Simulation summary

Within r2SCAN+rVV10, lead(II) oxide (PbO) (space group I4/m) (+1.2% shear strain between [100] and [001]) (remark: without LO-TO splitting) is found to have a maximum zone-center phonon frequency (no LO-TO splitting) of 531 cm^-1.
Within Stillinger-Weber (force field), HgZn<sub>2</sub>S<sub>2</sub>Te (space group P3m1) (remark: without LO-TO splitting) is found to have a maximum zone-center phonon frequency (no LO-TO splitting) of 442 cm^-1.
Within PET-OMat-S (machine-learned potential), ordered In<sub>0.5</sub>Al<sub>0.5</sub>P (space group I-42d) (-3% biaxial strain in the (001) plane) (remark: without LO-TO splitting) is found to have a maximum zone-center phonon frequency (no LO-TO splitting) of 448 cm^-1.
Within r²SCAN, Zn6S2TeSe3 (space group P1) (-1.5% uniaxial strain along [001]) (remark: without LO-TO splitting) is found to have a maximum zone-center phonon frequency (no LO-TO splitting) of 310 cm^-1.
Within r²SCAN, ordered In<sub>0.2</sub>Ga<sub>0.8</sub>P<sub>0.4</sub>As<sub>0.6</sub> (space group R3m) (+2.4% biaxial strain in the (0001) plane, other dimensions held) (remark: without LO-TO splitting) is found to have a maximum zone-center phonon frequency (no LO-TO splitting) of 360 cm^-1.
Within PBEsol, BaIrZn<sub>3</sub> (space group I4mm) (remark: without LO-TO splitting) is found to have a maximum zone-center phonon frequency (no LO-TO splitting) of 215 cm^-1.
Within rVV10, SnTi<sub>2</sub>Se<sub>6</sub> (space group R-3) (remark: without LO-TO splitting) is found to have a maximum zone-center phonon frequency (no LO-TO splitting) of 262 cm^-1.
Nb<sub>2</sub>NiAl<sub>8</sub> (space group P4/mmm) was studied in HSE06 (remark: without LO-TO splitting), where its maximum zone-center phonon frequency (no LO-TO splitting) equals 375 cm^-1.
Y<sub>3</sub>Au<sub>2</sub>Ga (space group P4/mmm) was studied in HSE06 (remark: without LO-TO splitting), where its maximum zone-center phonon frequency (no LO-TO splitting) equals 173 cm^-1.
Within PBEsol, chalcopyrite ZnSnN2 (space group I-42d) (+1% biaxial strain in the (001) plane, other dimensions held) (remark: without LO-TO splitting) is found to have a maximum zone-center phonon frequency (no LO-TO splitting) of 625 cm^-1.
ordered InP<sub>0.5</sub>As<sub>0.5</sub> (space group P3m1) (+1.2% biaxial strain in the (0001) plane) was studied in SevenNet-0 (machine-learned potential) (remark: without LO-TO splitting), where its maximum zone-center phonon frequency (no LO-TO splitting) equals 303 cm^-1.
Within PBEsol, VRuCoSi3 (space group R3m) (+1% biaxial strain in the (0001) plane) (remark: without LO-TO splitting) is found to have a maximum zone-center phonon frequency (no LO-TO splitting) of 352 cm^-1.
SnCd3SSe3 (space group R3m) was studied in PBEsol (remark: without LO-TO splitting), where its maximum zone-center phonon frequency (no LO-TO splitting) equals 213 cm^-1.
Ba2Sb2S5 (space group P21/c) was studied in r²SCAN (remark: without LO-TO splitting), where its maximum zone-center phonon frequency (no LO-TO splitting) equals 362 cm^-1.
Within PBEsol, SrMgSb (space group I4/mmm) (on the lattice of CaMgSb) (remark: without LO-TO splitting) is found to have a maximum zone-center phonon frequency (no LO-TO splitting) of 260 cm^-1.
Cs<sub>5</sub>CuO<sub>2</sub>Te (space group P4/mmm) was studied in r²SCAN (remark: without LO-TO splitting), where its maximum zone-center phonon frequency (no LO-TO splitting) equals 611 cm^-1.